Simulation summary

We ran HSE06 hybrid DFT on I_Te (next to 3 Pd) in HfPdTe4 [#164] (1 in 16) (remark: doubtful: it includes the strain energy of another functional's geometry) and found that its substitution energy is 0.4 eV.

When In2Al4P5As [#156] is calculated with r2SCAN meta-GGA, the energy of formation is -0.6 eV/atom.

When the LaAuGaAl2 (100) surface [#44] (8.6 Å film) is calculated with SCAN+rVV10 (remark: doubtful: it includes the strain energy of another functional's geometry), the surface energy is 1.5 J/m2.

We ran DFT-LDA on Nb_Mo in ZrMoZn4 [#216] (1 in 4) (remark: doubtful: it includes the strain energy of another functional's geometry) and found that its substitution energy is -0.1 eV.

When the Rh2Ni3 (0001) surface [#166] (10.3 Å film) is calculated with HSE06 hybrid DFT, the work function is 4.3 eV.

We ran DFT (PBEsol) on neutral Se_i in PbCd3Se2Te2 [#6] (32-atom cell, from the pure elements) and found that its defect formation energy is 0.7 eV.

When Ag_Ni in MnPdNiAu [#119] (1 in 8) is calculated with AM05, the density of states within about 0.4 eV of the Fermi level is 0.867 states/eV per atom, the spin polarisation near the Fermi level is 0.03 % and the largest spin moment on one atom is 3.700 μB.

We ran r2SCAN meta-GGA on the PdNi3 (110) surface [#123] (7.3 Å film) and found that its work function is 4.9 eV.

We ran PET-MAD-S 1.6 (machine-learned potential) on Nb_Sc (12-fold site) in Sc3Zn9Al2 [#12] (1 in 6) and found that its substitution energy is 1.5 eV.

We ran r2SCAN meta-GGA on Ag_Cu in Ca3Cu2Al7 [#12] (1 in 6) and found that its density of states within about 0.4 eV of the Fermi level is 0.359 states/eV per atom.

We ran DFT (PBEsol) on O substituting for F (next to 2 Cd) in Rb2MgCdF6 [P4/mmm] (1 in 18) and found that its net spin moment of the cell is 1 μB and its largest spin moment on one atom is 0.777 μB.

When Ta4FeZn [#124] is calculated with vdW-DF3-opt1, the calculated band gap is 0.0 eV.

We ran DFT (PBEsol) on Sc_Al in A15 Mo3Al (1 in 8) and found that its density of states within about 0.4 eV of the Fermi level is 0.458 states/eV per atom.

We ran r2SCAN meta-GGA on neutral V_Nb (4-fold site) in Nb5Ga2Sb [#140] (32-atom cell, from the pure elements) and found that its defect formation energy is 3.0 eV.

When Cu_Ga (site 2 of 3) in Ga7Te10 [#155] (1 in 14) is calculated with HSE06 hybrid DFT, the substitution energy is 0.6 eV.

When neutral v_V in Zr2V3Pt [#194] (36-atom cell, from the pure elements) is calculated with r2SCAN meta-GGA, the defect formation energy is 2.8 eV.